Simulation summary

Formula  Symmetry  Case  Method  Remark  Result
gaseous Cr(CO)5(OH2)  -  name: aquapentacarbonylchromium  ωB97X-D3(BJ)  -  shortest Cr–C bond length (central atom to ligand) 1.848 Å; longest Cr–C distance from the central atom to a ligand 1.918 Å; r(Cr-O) (center to ligand) 2.241 Å; smallest C–Cr–C bond angle 89 °; largest C–Cr–C bond angle 179 °; smallest ∠(C–Cr–O) 88 °
thermal ALD of MoSi2 on Mo/Si-terminated tetragonal MoSi2(110) from Mo((CH3)3CN)2(N(CH3)2)2, then Si3H8  -  doses: 10 Pa for 2 s then 100 Pa for 10 s, with 5 s purges  a mean-field microkinetic model on optB88-vdW//rev-vdW-DF2 (worse than guessing on published processes)  this model missed its lab check; growth from the precursor alone may be false; the model has no sink for the precursor's carbon, so any that stays limits growth; saturation is unsure, as dense layers rebuild the surface; no growth of MoSi2, with solid C favoured; that may be false, as this functional puts deposition too far uphill; not yet steady  net areal density of Mo atoms added per cycle at 200 °C 0.012 atoms/nm²; net areal density of Si atoms added per cycle at 200 °C 0.024 atoms/nm²; net areal density of Mo atoms added per cycle at 300 °C 0.00 atoms/nm²; net areal density of Si atoms added per cycle at 300 °C 0.0093 atoms/nm²; net areal density of Mo atoms added per cycle at 400 °C 0.018 atoms/nm²; net areal density of Si atoms added per cycle at 400 °C 0.036 atoms/nm²
amorphous indium gallium zinc oxide with an atomic ratio of In:Ga:Zn = 4:1:1  -  O atom (bonded to 1 In, 1 Ga and 1 Zn; 3.25 Å from the defect) at an O vacancy holding one H (charge +1; as H on metal; the missing O was bonded to 2 In, 1 Ga and 1 Zn; nearest metals Ga at 1.6 Å, Zn at 2.1 Å, In at 2.4 Å, In at 2.5 Å and Ga at 3.2 Å)  HSE06 on r2SCAN geometries  such values missed their lab check; a learned potential made the glass  C_Q(¹⁷O) 5.38 MHz
interstitial H in amorphous In-Si oxide (In:Si = 5:1)  -  155-atom sample no. 4  HSE06 + transition-state theory with r2SCAN prefactors  a learned potential made the glass; the activation energy is too high, to judge by measurements on In-Ga-Zn oxides  log10 diffusion coefficient (cm²/s) of the defect with charge +1 at T = 100 °C -19.3; log10 diffusion coefficient (cm²/s) of the defect with charge +1 at T = 200 °C -15.5; log10 diffusion coefficient (cm²/s) of the defect with charge +1 at T = 300 °C -13.0; log10 diffusion coefficient (cm²/s) of the defect with charge +1 at T = 400 °C -11.2
Ge(100)-(2×1), with one Cl on each dimer atom  -  N atom (in C8H24HfN4; bonded to 2 C and Hf, and to Ge of the surface) of reacted Hf(NMe2)4 (turned into C8H24ClHfN4 (with Cl from the slab, on Ge)), coverage 0.78 per nm²  r2SCAN on r2SCAN+rVV10 geometries  other products may be lower  Bader charge on N in the ground state -1.24 e; q_Bader(N) with the core hole (hole charge included) -1.18 e; adsorbate's uptake of Bader electrons in response to core ionisation (overstates the charge transfer) 0.36
RuCl4(ads) on O-precovered Ru(0001) with an O areal density of 9.8 × 10^14 cm⁻²  -  supercell area of 1.02 nm²  optB88-vdW//rev-vdW-DF2  the same calculation in rev-vdW-DF2 missed its lab check on clean surfaces  adsorption energy E_ads (negative = bound) -2.53 eV
gas-phase reaction of Rh(CH2CHCH2)(CO) with H2S giving the oxidative-addition product RhH(CH2CHCH2)(SH)(CO)  -  -  ωB97X-D3(BJ)  -  q(Rh) (Hirshfeld, product) 0.31 e
interstitial O near the interface of Hf0.5Zr0.5O2/SiO2 on Si(001)  -  0.7 Å into the amorphous SiO2 from interface 2, the first interface of SiO2 with Hf0.5Zr0.5O2, bonded to 1 Hf + 2 Zr at charge 0, bonded to 1 Hf + 2 Si at charge -2  r²SCAN  one site in one model; the defect moves or rebonds away from this site; its depth differs with its charge; the same calculation in HSE06 missed its lab check  effective correlation energy U_eff at charge state -1 -2.91 eV
P-4m2 phase of GaAlAs2 with beryllium substituted for 3.12% of its gallium atoms (3.4×10²⁰ dopants per cm³)  -  ordered alloy, neutral dopants in a periodic supercell, undoped r2SCAN lattice parameters, without SOC  r²SCAN  the same calculation in HSE06 missed its lab check  calculated ΔEg (undoped host, same hole density, jellium background) 0.007 eV; blue shift of the absorption edge of the undoped host at the same hole concentration in jellium 0.173 eV; m*h,opt of the undoped host at matched carrier density with jellium compensation 0.469 m_0; unscreened ħω_p (undoped host, same hole concentration in jellium) 1.00 eV
4H-SiC  No. 186  vanadium dopant on a Si site next to the C self-interstitial, 4H polytype, charge +1, spin 1, on the quasi-cubic site of Si, about C3v symmetry, nucleus: C with 1 C at 1.32 Å and 3 Si at 1.92 Å, 3.07 Å from the atom with the most spin  r2SCAN on HSE06 geometries  the ground state is unsure  N↑ − N↓ in the atom's Voronoi cell 0.091 electrons
near-interface Si dangling bond backed by three C, SiO2 on 4H-SiC(1-100)  -  0.2 Å into the 4H-SiC from interface 1, total charge 0, reaction: Si• + H2O → Si-OH + H  RPBE  one path at one site in one model; not checked against measurements  energy of the reaction-path starting point relative to the neutral dangling bond and H2O at infinite separation 0.06 eV; ETS relative to neutral DB + H2O(g) 1.31 eV
homogeneous gas-phase protolytic reaction between VCl4 and N2H4 producing V(NH2NH)Cl3 and HCl  -  -  transition-state theory with Eckart tunneling on PBE0-D3(BJ)//ωB97X-D3(BJ)  the same calculation in ωB97M-V missed its lab check on rates; overstated, as the saddle lies below the reactants  log10 of the high-pressure-limit rate constant (cm³ molecule⁻¹ s⁻¹) at 100 °C -10.3; log10 of the high-pressure-limit rate constant (cm³ molecule⁻¹ s⁻¹) at 200 °C -11.1; log10 of the high-pressure-limit rate constant (cm³ molecule⁻¹ s⁻¹) at 300 °C -11.6; log10 of the high-pressure-limit rate constant (cm³ molecule⁻¹ s⁻¹) at 400 °C -12.0